With DFT-PBEsol, we obtain for BaGaGeH (space group P3m1) a theoretical band gap of 0.18 eV.
Calculations on a substitutional Au impurity at the Ir site in Zr-Ir-Cu compound ZrIr2Cu (space group P4/mmm) (doped with 12.5% gold) with r2SCAN+SOC yield a density of states within about 0.4 eV of the Fermi level of 0.486 states/eV per atom.
Calculations on Br1 H2 I3 Y2 (space group P3m1) with r2SCAN+D3(BJ) yield a theoretical widest gap near the Fermi level of 3.342 eV and a theoretical gap between filled and empty levels of 3.342 eV.
With DFT-PBEsol, we obtain for a substitutional I impurity at the Te site (3-fold site) in Bi1 O4 Te1 (space group P1) (on 1 of 8 sublattice sites) a substitution energy of 3.16 eV.
With DFT-PBEsol, we obtain for a substitutional Br impurity at the S site in a sheet of I1 S1 Y1 (on 1 of 12 sublattice sites) (remark: doubtful) a work function of 4.01 eV.
With mBEEF, we obtain for a substitutional Mg impurity at the Si site in copper(II) metasilicate (space group Pmma) (doped with 12.5% magnesium) (remark: not the ground state) a net spin moment of the cell of 6 μB and a largest spin moment on one atom of 0.699 μB.
Calculations on S substituting for Te in Zn3Se2Te (space group P63mc) (25% S) with DFT-HSE06 yield a lattice constant a of 4.089 Å, a lattice constant c of 20.13 Å, a mean distance from the doped site to its 4 nearest neighbours of 2.428 Å and a change in volume per atom of -2.958 %.
With rVV10, we obtain for a substitutional Pd impurity at the Ag site in chalcopyrite silver gallium disulfide (doped with 25% palladium) a net spin moment of the cell of 1 μB and a largest spin moment on one atom of 0.539 μB.